First-principles data

When an orthorhombic NiSi(111)/monoclinic HfSe3(10-1) stack, coincidence cell 2 is calculated with r2SCAN+rVV10 (remark: this method failed a lab check: work of separation), the separation work is 1.46 J/m^2.
We ran r2SCAN+rVV10 with HSE06 band edges on Au(001)/bixbyite-structured Sc2O3(110) and found that its E_c − E_F at the interface is 3.09 eV.
We ran r2SCAN+rVV10 on a rhombohedral PdCoO2(0001)/rhombohedral InGaZnO4(11-20) stack (remark: this method failed a lab check: work of separation) and found that its separation work is 2.55 J/m^2.
We ran r2SCAN+rVV10 on a face-centered cubic Ag(100)/rhombohedral Ba2BiSbO6(11-20) stack and found that its shortest film–substrate distance is 2.26 Å and its interfacial dipole energy is -0.0918 eV.